- CoNi5 in P4/mmm: PBEsol+DMFT maximum PM-phase persistent d-shell moment 1.103 μB, largest unscreened (instantaneous) d-shell local moment 1.703 μB, m*/m_band 2.336